DFT results

Compound; Symmetry; Theory; Calculated band-gap energy [eV]
MnZn3S2Te2; R-3m; PBEsol+DMFT; 0.00